| compound | space group | case | method | result |
|---|---|---|---|---|
| (110)-oriented Cu₂CoRu surface | P4/mmm | 7.1 Å film | hybrid DFT (HSE06) | DOS near EF (about ±0.2 eV) 0.340 states/eV per atom; spin polarization near EF -37.14 %; highest spin magnetic moment among all atomic sites 2.235 μB |
| Zr3AlC2 MAX phase | P63/mmc | Cd substituting for Zr (6-fold site), 1 in 18 | DFT (PBEsol) | DOS near EF (about ±0.4 eV) 0.345 states/eV per atom |